formula, space group, functional, cell volume per atom [Å^3/atom]
beta-CaB4O7, -, r2SCAN, 8.1
HfCr4C5, P6_3/mmc, r2SCAN, 9.1
Be4NiO5, R3m, r2SCAN, 7.4
Cr3SiTe3, R-3m, r2SCAN, 21.8
NiSi2Sb, P3m1, r2SCAN+rVV10, 18.6
Ni2Sc2Te5, R-3m, r2SCAN+rVV10, 25.0
AlHfVO6, Pna2_1, r2SCAN, 9.8
HfTaMoSe6, P6_3/m, r2SCAN+rVV10, 22.8
MgMn4Ge3, Cmmm, r2SCAN, 15.7
Ba3LaCuAs4, P2_1/c, r2SCAN, 32.0
CsV2As2, I4/mmm, r2SCAN, 25.7
Cr3ZnB, P4mm, r2SCAN, 13.5
Y4B3, P-31m, r2SCAN, 20.4
Y2Be2ZrO7, P-421m, r2SCAN, 11.8
PtIn2Te5, R3m, r2SCAN+rVV10, 30.1
Mo5P3, P2_1/m, r2SCAN+rVV10, 14.4